DFT results

At the r2SCAN molecular dynamics level, the recoil ejection of H from the surface of Si(100)-(2×1), with one NH2 and one H on each dimer, and every NH2 on the same side of the row (kick along the outward normal to the H atom, which has 1 H-N bond to the surface and is outermost, 1.18 nm² cell at 0 K) (remark: not checked against measurements) shows a residual outward E$_{k}$ of escaped H (est., E$_{recoil}$ = 5.447 eV) of 0.28 eV and a residual outward E$_{k}$ of escaped H (est., E$_{recoil}$ = 6.814 eV) of 1.73 eV.
At the r2SCAN molecular dynamics level, the recoil ejection of H from the surface of α-quartz SiO2(10-10) with 7.6 vicinal silanols per nm² (outermost H atom with 1 H-O bond to the surface, recoil along the outward surface normal, 1.31 nm² cell, 0 K) (remark: not checked against measurements) shows a residual outward E$_{k}$ of escaped H (est., E$_{recoil}$ = 7.694 eV) of 0.19 eV and a residual outward E$_{k}$ of escaped H (est., E$_{recoil}$ = 8.372 eV) of 1.16 eV.